First-principles data

[r²SCAN] cubic In₂O₃, vacancy-N pair (V_In–N_O), on the In site with 6 O neighbours at a mean 2.19 Å, net spin 1 μB at charge +3 and 0 μB at charge +2 (remark: it has rearranged away from the named sites; one charge is never the lowest (negative U); the same atoms are lower as another defect; one charge would lose its carrier to a band; the host also self-traps holes; from an extrapolated curve; such barriers missed their lab check, and real ones can be far lower): ΔE_b for h⁺ capture (Marcus), initial charge state +2 = 0.36 eV
[PBEsol ΔSCF on r2SCAN geometries] hexagonal La₂O₃, Y-Ge pair (Y_La–Ge_La), charge +1, atom: O with 1 Ge at 1.81 Å, 1 Y at 2.28 Å and 2 La at 2.48 to 2.49 Å, 1.8 Å from the defect (remark: such values missed their lab check): O 1s binding energy shift with respect to the corresponding site in the pristine bulk = 1.24 eV, O 1s XPS chemical shift vs. the mean of all oxygen sites in the defect-free crystal = 1.37 eV
[PBEsol (partly with r2SCAN force constants) + T-matrix and Boltzmann transport] GaN, Pt at the Ga position, charge -1, 2 unpaired electrons, no free-carrier scattering, 1e20 defects/cm³, averaged over directions (remark: the same calculation in r2SCAN missed its lab check on dopants that give free carriers; the defect's scattering is probably a little low; leaves out scattering by the defect's spin or reorientation): k_L (T = 300 K, boundary scattering length 20 nm) = 14.7 W m-1 K-1, k_L (T = 300 K, boundary scattering length 100 nm) = 28.8 W m-1 K-1, k_L (T = 300 K, boundary scattering length 1000 nm) = 42.4 W m-1 K-1
[transition-state theory on RPBE with r2SCAN+rVV10's prefactor] Mg monomer at an A step (square microfacet) on Au(111) (remark: the same calculation in r2SCAN+rVV10 missed its lab check on barriers; the adatom is metastable, as it's lower once it enters or rearranges the surface): Γ_hop per path for step descent at 25 °C = 4.1e+07 s⁻¹, Γ_hop per path for step descent at 100 °C = 4e+08 s⁻¹, Γ_hop per path for step descent at 250 °C = 5.5e+09 s⁻¹, Γ_hop per path for step descent at 400 °C = 2.3e+10 s⁻¹
[HSE06 on r2SCAN geometries] amorphous phase of In-Ga-Zn-O with 2:3:1 cation stoichiometry, O atom (bonded to 2 In and 2 Ga at 1.88 to 2.61 Å), defect-free, quenched sample 7 (remark: such values missed their lab check; a learned potential made the glass): nuclear quadrupole coupling constant C_Q of ¹⁷O = 4.74 MHz
[HSE06 ΔSCF] SiO₂ on polar-face GaN, Ga atom (bonded to 1 F at 1.78 Å and 3 N at 1.93 to 1.95 Å; bonded to the added F; 0.8 Å into the GaN from the interface at the Ga face (0001) of GaN) at a Ga dangling bond (backed by three N) with added F (charge 0; at the interface at the Ga face (0001) of GaN) in a stack (remark: atoms' shifts narrowly missed their lab check; one small model of the interface): Ga 2p binding energy minus its average over interior sites of the GaN without the defect = 0.01 eV
[HSE06 on r2SCAN+rVV10 geometries] tetragonal Hf₀.₅Zr₀.₅O₂ (P42/nmc) whose O sites are 1.56% vacant, uncompensated, clamped to the polar phase's (111) plane at -2% biaxial strain, in its own lowest orientation, one quasi-random Hf16Zr16O63 cell (remark: the same calculation in r2SCAN+rVV10 missed its lab check; the tetragonal cell is distorted, and is tetragonal only on average): total energy relative to the ferroelectric orthorhombic (Pca2_1) film = 12.3 meV per formula unit
[rev-vdW-DF2] H transfer to the surface (SiH₂Cl₂* → SiHCl₂* + H*) on the Si-terminated (112) slab of tetragonal WSi₂ with a preadsorbed W layer of 18.5 atoms nm⁻², 1.24 nm² cell (remark: this method missed its lab check on clean surfaces' barriers; the surface itself rearranges; an adsorbed state may be short-lived; it may split as it lands; the layer is metastable; only an estimate, as no saddle converged; a reactant or product has no intact minimum; further bonds break past the saddle): E_TS − E_IS, with the adsorbed reactant as initial state = 0.07 eV
[r2SCAN+rVV10] a-SiO₂ with 4.1 F atoms/nm², etch step (*O)2SiF2 + HF(g) + H2O(g) → (*O)SiF3 + *OH + H2O(g) (HF breaking the Si-O back bond, with H2O as the proton's relay; once the site has reacted with 1 HF), at the Si that starts bonded to F at 1.56, F at 1.57, O at 1.60 and O at 1.60 Å, whose 1.60 Å bond breaks, 1.45 nm² cell (remark: one patch of a glass that a learned potential made; one site of one small amorphous model; the surface is metastable, as it has a lower form): length of the newly formed Si–F bond in the product = 1.56 Å, length of the newly formed O–H bond in the product = 0.97 Å
[ωB97M-V//r2SCAN+rVV10] diamond(100)-(2×1):H, one H on each dimer atom, etch step H2O2(g) → H2O (near the surface, with no covalent bond to it) + O (on a further C and a further H), with the surface's C-H parted (the first reaction of H2O2 near the C-C dimer bond of (*C)2(*CH)CH), 1.01 nm² cell (remark: r2SCAN+rVV10 missed its lab check on barriers; another bond may react more easily): activation energy from the adsorbed state = 2.01 eV, transition-state energy vs. reactants at infinite separation = 1.82 eV, reverse reaction barrier = 5.02 eV, overall barrier (largest rise from any state to a later one) = 2.01 eV
[r2SCAN+rVV10] single Cd atom on free-standing monolayer 1H-MoSe₂ with a V_MoSe6 vacancy complex (one Mo and its six Se neighbours missing), where it lands, in a periodic sheet of 74 atoms: HOMO level, with the atom-side vacuum level as zero = -5.40 eV, energy of the lowest unoccupied state referenced to the atom-side vacuum level = -5.22 eV
[r2SCAN ΔSCF on r2SCAN+rVV10 geometries] bare monoclinic-phase HfO₂ (001) substrate, surface Hf atom (bonded to 4 O, and to 2 F of the adsorbate; 0.8 Å below the adsorbate-free surface's top heavy atom) beside intact adsorbed SiF4, coverage 0.95 per nm² (remark: its lab check passed, but had no case like this; the surface is metastable, as it has a lower form; its calibration, in a metal, may not carry over; at best metastable, as a reacted form is lower; a bond of the surface opens; less sure for a transition metal in a compound): E_B(Hf 4f7/2) (adsorbate-free surface E_vac = 0, calibrated to one experimental line) = 22.55 eV
[r2SCAN ΔSCF] low-density a-InGaZnO₄ (ρ = 5.24 g/cm³), metal with a share of the trapped electrons at interstitial H (charge -1; with two electrons trapped on metals) (remark: not checked against measurements; a learned potential made the glass; most sites include a lasting rearrangement of the glass; most sites are probably less stable than at charge +1): 1σ spread of the Ga 2p core-level binding-energy shift over 11 sites where that atom is Ga = 0.18 eV
[rev-vdW-DF2] Sn(NMe2)4 adsorbed on bare Cu(100), coverage 0.99 per nm², intact (remark: the same calculation in r2SCAN+rVV10 missed its lab check; partly dissociated, with a bond stretched by over 18%; at best metastable, as a reacted form is lower in r2SCAN+rVV10): adsorption energy, negative when adsorption is favourable = -2.31 eV
[ωB97X-D3(BJ)] pre-reaction complex of the gas-phase ligand exchange WH₂Cl₃ + AlH₃ → WH₃Cl₂ + AlH₂Cl, doublet (remark: a structure keeps a stray imaginary mode): ΔS with respect to the free reactants at 298 K and 1 bar = -161.8 J/(mol K)
[rev-vdW-DF2] dissociation of adsorbed SiBr₂CH₃ into adsorbed SiBrCH₃ and Br on Mo/Si-terminated tetragonal MoSi₂(110) (remark: this method missed its lab check; no saddle, and the path may rise further): ΔE_max of the proposed path vs. adsorbed reactant = 0.14 eV